When Ba4Cu3O7 (I-43m) is calculated with r2SCAN+U, the highest magnetic moment on any atom is 0.51 Bohr magnetons, the magnetisation μ_0M is 0.00 T and the energy of the lowest non-ferromagnetic order relative to the ferromagnetic state is -126 meV per magnetic atom. When Li2Y14IrO14I18Cl (P-1) is calculated with DFT-r2SCAN, the E_f is -2.6 eV/atom. When BaSrLa6Sc4Mg4Ge8H6 (P4mm, no. 99) is calculated with DFT-r2SCAN, the shear modulus G is 43 GPa and the E-modulus is 103 GPa. When Cs2MgS3 (C2/m) is calculated with r2SCAN+rVV10, the calculated VBM–CBM gap is 2.2 eV.